With optB88-vdW//rev-vdW-DF2, we obtain for loss of CH<sub>3</sub>CH(CH<sub>2</sub>)CH<sub>3</sub> from adsorbed Al(CH<sub>3</sub>CH(CH<sub>2</sub>)CH<sub>3</sub>)Br, giving AlBr* + CH<sub>3</sub>CH(CH<sub>2</sub>)CH<sub>3</sub>* on Al-terminated D023-ZrAl<sub>3</sub>(110) (remark: this method puts whole depositions too far uphill) a ΔE<sub>rxn</sub> (species adsorbed separately) of 0.43 eV. With LAK on r2SCAN geometries, we obtain for an O atom (bonded to 2 In and 1 Ga; 2.97 Å from the defect) at an O vacancy holding two H (charge +2; as one H on metal and a hydroxyl; the missing O was bonded to 2 In and 1 Ga; nearest metals Ga at 1.9 Å, In at 2.2 Å, In at 2.2 Å, In at 3.4 Å and In at 3.7 Å) in a-InGaO (In:Ga = 2:1) (remark: such values missed their lab check; a learned potential made the glass) an electric quadrupole coupling constant C_Q of the O-17 nucleus of -5.96 MHz. With HSE06 on r2SCAN geometries, we obtain for an In atom (with a share of the trapped electrons; neighbours O at 2.14, 2.20, 2.21, 2.24 and 2.65 Å; nearest metal In at 2.67 Å; 5.9 Å from the defect) at interstitial H (charge -1; as a hydroxyl; nearest metals Ga at 2.4 Å, Zn at 2.4 Å, In at 2.5 Å, In at 2.8 Å and Ga at 3.3 Å) in a-InGaZnO<sub>4</sub> (cooling rate 3 K/ps) (remark: such values missed their lab check, which had only other elements; a learned potential made the glass; it may ionize in a larger cell; metals trap two of the electrons, and in HSE06 such forms are almost never as stable as charge +1; includes a lasting rearrangement of the glass; the sign means little, as η is near 1) a ¹¹⁵In NQCC (C_Q) of -177 MHz and an electric-field-gradient (EFG) asymmetry η of 0.83. Calculations on an O atom (bonded to 2 Ga and 1 Zn; 3.52 Å from the defect) at an O vacancy (charge 0; the missing O was bonded to 2 Ga and 2 Zn; nearest metals Zn at 1.5 Å, Ga at 1.5 Å, Zn at 2.3 Å, Ga at 2.3 Å and Ga at 3.5 Å) in amorphous In-Ga-Zn oxide (In:Ga:Zn = 1:3:2) with HSE06 on r2SCAN geometries (remark: such values missed their lab check; a learned potential made the glass) yield an electric quadrupole coupling constant C_Q of the O-17 nucleus of 4.56 MHz. Calculations on solute Ir atoms in Mo<sub>3</sub>Si (No. 223) (Δμ<sub>i</sub> ≤ 0 and vacancy E<sub>f</sub> ≥ 0 as the only bounds on the rich limits, no limits from other compounds) with optB86b-vdW on r2SCAN geometries (remark: the same calculation in r2SCAN missed its lab check; this route is in doubt) yield a Mo-rich equilibrium activation enthalpy of diffusion via V_Mo, with its most stable site as the zero of energy of 5.23 eV and an equilibrium activation energy Q for diffusion via Mo vacancies in the Si-rich limit, measured from its lowest-energy site of 3.75 eV. Calculations on W at the Hf position adjacent to Sc at the Hf position in ordered Hf<sub>0.5</sub>Zr<sub>0.5</sub>O<sub>2</sub> (No. 7) (ordered alloy, lowest-energy configuration for each charge state) with HSE06 hybrid DFT (remark: the supercell may bias an open shell's anisotropy; its two charges lie on unlike sites or axes; not checked against measurements) yield a Fermi level above E<sub>V</sub> at which the stable charge state changes between +1 and 0, for a hydrostatic volume change of -1.5% of 3.264 eV, a Fermi level above E<sub>V</sub> at which the stable charge state changes between +1 and 0, for a hydrostatic volume change of +1.5% of 3.279 eV, a Fermi level above E<sub>V</sub> at which the stable charge state changes between +1 and 0, with -2% biaxial strain in the (001) plane of 3.246 eV, a CTL (+1/0) referenced to the valence band edge at -1% strain, uniaxial loading along [100] of 3.224 eV and a CTL (+1/0) referenced to the valence band edge at +1% strain, uniaxial loading along [100] of 3.309 eV. With binary-encounter-Bethe (BEB) theory on G0W0 levels//ωB97X-D3(BJ), we obtain for gaseous B(OEt)2 (name: diethoxoboron) (remark: not checked against measurements) a total electron-impact ionization cross section Q<sub>ion</sub>(10 eV) of 0.207 Å², a total electron-impact ionization cross section Q<sub>ion</sub>(12 eV) of 0.483 Å², a total electron-impact ionization cross section Q<sub>ion</sub>(15 eV) of 1.78 Å², a total electron-impact ionization cross section Q<sub>ion</sub>(20 eV) of 5.22 Å², a total electron-impact ionization cross section Q<sub>ion</sub>(30 eV) of 10.6 Å² and a total electron-impact ionization cross section Q<sub>ion</sub>(50 eV) of 15.4 Å². With ωB97M-V/SMD//B3LYP-D4, we obtain for aqueous-phase Ge-O bond scission by H<sub>3</sub>PO<sub>4</sub> in the SiGe oxide model cluster Ge(OH)<sub>2</sub>F-OSiH<sub>3</sub> (3 additional explicit water molecules, 1 M etchant, associative pathway, not the lowest path found) (remark: this method missed its lab check) a Gibbs free energy barrier at 25 °C (largest rise from the reactants or any preceding minimum) of 57.9 kJ mol⁻¹. Calculations on (In, Nb) co-doped BaZrO<sub>3</sub> perovskite (1 In and 1 Nb on Zr sites per 8 f.u.) (minimum-energy configuration among those sampled, fully optimized, P-1 symmetry, a ≤ b ≤ c in pseudocubic notation) with PBEsol on r2SCAN+rVV10 geometries (remark: not checked against measurements; its symmetry isn't settled) yield a mean Nb Born charge Z* parallel to a of 7.38 e, an average Born effective charge of Nb along the b axis of 7.38 e, a mean cc component of the Born effective charge tensor of Nb of 6.66 e, a mean In Born charge Z* parallel to a of 3.82 e, an average Born effective charge of In along the b axis of 3.83 e and a mean cc component of the Born effective charge tensor of In of 4.18 e. Calculations on the silicon nitride wet-etch step in which aqueous HF with H<sub>3</sub>PO<sub>4</sub> breaks the Si-N bond of the model cluster Si(NH<sub>2</sub>)<sub>2</sub>(OH)-NH<sub>2</sub> (3 additional explicit water molecules, 1 M preassociated etchant, associative pathway) with LC-ωPBE-D3(BJ)/SMD//B3LYP-D4 (remark: this method missed its lab check) yield a G<sub>rel</sub> (TS4, Si-O formation, 25 °C, zero at separated reactants) of -61.8 kJ mol⁻¹, a ΔG(INT5, adduct) at 25 °C relative to separated reactants of -107.6 kJ mol⁻¹, a Gibbs free energy of intermediate 6 (adduct) relative to the separated reactants at 25 °C of -144.6 kJ mol⁻¹, a TS6 Gibbs energy vs. free reactants (Si-N bond rupture, 25 °C) of -102.5 kJ mol⁻¹ and a G(product complex) − G(separated reactants) at 25 °C of -142.8 kJ mol⁻¹. With r2SCAN ΔSCF, we obtain for an O atom (of a hydroxyl; neighbours Zn at 2.01 Å (which has 5 O), Ga at 2.06 Å (6 O); H at 0.967 Å; 0.97 Å from the defect) at interstitial H (charge -1; as a hydroxyl; nearest metals Zn at 2.5 Å, Ga at 2.5 Å, Zn at 2.5 Å, Ga at 2.7 Å and Zn at 3.0 Å) in a-InGaZnO (In:Ga:Zn = 1:3:6) (remark: a learned potential made the glass; metals trap two of the electrons, and in HSE06 such forms are almost never as stable as charge +1; includes a lasting rearrangement of the glass; without the cell's charged background, about 0.2 eV higher per unit of positive charge) a ΔBE(O 1s) relative to the O mean in the defect-free film of 0.61 eV. Calculations on the reaction NiCp(NO)* → Ni(Cp)* + NO* on Ni/Si-terminated NiSi(111) precovered with 2.6 Si per nm² (slab cell with a surface area of 1.16 nm²) with harmonic transition-state theory on RPBE//rev-vdW-DF2 (remark: may be too fast, as any rise to the separated fragments isn't counted) yield a reactive sticking coefficient at 300 °C (log10) of -3.1.